## a-HfO2 with a surface OH coverage of 6.7 per nm², reaction [C4H9N]H* + HfCp(NMe2)3 → [C4H9N]Hf(C5H5)(NMe2)2* + HNMe2 (HfCp(NMe2)3 = (cyclopentadienyl)tris(dimethylamido)hafnium) at a full inhibitor layer of butylamine (bound by BuNH2 + OH* → C4H10N* + H2O; 4.2 per nm²), lateral cell area 1.19 nm², under 10 Pa of gas
transition-state theory on optB88-vdW//r²SCAN+rVV10 results
remark: not checked against measurements; a higher saddle may lie on the way; one patch of a glass that a learned potential made; with estimated vibrations
log10 of the net rate per site in s⁻¹, ignoring competing reactions (150 °C): -30.8
log10 of the net rate per site in s⁻¹, ignoring competing reactions (250 °C): -26.3
log10 of the net rate per site in s⁻¹, ignoring competing reactions (350 °C): -23.2